Computed values

crystal & symmetry & case & method & remark & isotropic ³⁵Cl hyperfine coupling a [MHz] & axial ³⁵Cl hyperfine coupling b (A∥ = a + 2b) [MHz] \\
\hline
4H-SiC & P6$_3$mc & complex formed by a Cl-on-C substitution and a Mg-on-Si substitution, 4H polytype, charge 0, spin 1/2, on the hexagonal site of C and the quasi-cubic site of Si, about C1 symmetry, nucleus: Cl with 3 Si at 2.21 to 2.47 Å and 1 Mg at 2.32 Å, part of the defect, 2.47 Å from the atom with the most spin & PBEsol on HSE06 geometries & the isotropic part lacks core polarization; in a test radical the isotropic part was over 25% off the all-electron value & 56.2 & 1.53 \\